Calculated properties

Compound	Space group	Case	Functional	Result
ordered LiAlSe0.5S1.5	C2	-	MACE-MPA-0 (machine-learned potential)	G_VRH 22.34 GPa; E_VRH 57.23 GPa; isotropic Poisson ratio (VRH) 0.281; speed of sound (longitudinal, polycrystalline) 5.520 km s⁻¹; transverse sound velocity vt of the polycrystalline aggregate 3.049 km s⁻¹; Debye temperature derived from elastic moduli 366.7 K
Al1 Bi1 Se1	P21/m	-1.2% uniaxial deformation along [010]	rVV10	average volume per atom 30.5 A^3/atom
O2 S1	Aea2	-	rVV10	lowest ω_opt(Γ) (< 0 if imaginary) 71.57 cm^-1
Ge1 Li2 Se4 Th1	P2/m	using the Li2ThSnSe4 cell parameters	TASK	computed minimum vertical band gap 2.631 eV
MoRu5	P-62m	-	DFT-r2SCAN	density of states N(E) averaged over approximately EF ± 0.2 eV 0.752 states/eV per atom
In2Al5As5Sb2	R3m	-	PET-MAD-S 1.6 (machine-learned potential)	compression modulus 59 GPa
Sc2InN3	Immm	-	DFT-r2SCAN	Debye temperature derived from elastic moduli 693.5 K
Hf1 Se3 Sr1	P-1	using the BaHfSe3 cell parameters	DD-r2SCANH	computed band gap 1.50 eV
Ca1 Sc1 Zn4	F-43m	-	DFT-PBEsol	direction-averaged Drude plasma frequency 4.655 eV; direction-averaged resistivity scaling figure of merit (ρ0λ) 12.98 10⁻¹⁶ Ω m²; isotropic Poisson ratio (VRH) 0.241; speed of sound (longitudinal, polycrystalline) 4.906 km s⁻¹; transverse sound velocity vt of the polycrystalline aggregate 2.867 km s⁻¹; Debye temperature derived from elastic moduli 364.7 K
antifluorite Li2S	Fm-3m	-	DFT-HSE06	computed minimum vertical band gap 5.358 eV
Cd1 Ni6 V1	P4/mmm	-	N12	enthalpy of formation -0.12 eV per atom
VWRhPd	Pmmm	-	HSE12	transverse sound velocity vt of the polycrystalline aggregate 3.300 km s⁻¹; Debye temperature derived from elastic moduli 454.6 K
Ti1 W3	Pm-3n	-	DFT-PBEsol	enthalpy of formation 0.08 eV per atom
Sn7S2Se2Te3	C2/m	-	DFT-r2SCAN	enthalpy of formation -0.33 eV per atom
Al2 Ga1 Ge1	R3m	-	PET-OMat-S (machine-learned potential)	enthalpy of formation 0.10 eV per atom
Cu1 Rh1 Sc1 Zr1	F-43m	-	HISS	compression modulus 141 GPa